Q: What does r2SCAN+U give for the Zn2Mo3O8(10-10) surface (P63mc)?
A: The surface energy is 1.9 J m-2.

Q: What does derived from HSE06, and from the study of doping limits (r2SCAN, against HSE06's band edges) give for Cu2InAlSe4 (I-4)?
A: The energy difference between the n-type and p-type doping limits is 1.22 eV.

Q: What does r²SCAN give for the V_N⁰ defect in Ti8N5 (C2/m) (nitrogen chemical potential at its upper limit)?
A: The formation enthalpy is 4.3 eV.

Q: What does r²SCAN give for the Sr2Ca2In2N(103) surface (I41/amd)?
A: The surface energy is 0.8 J m-2.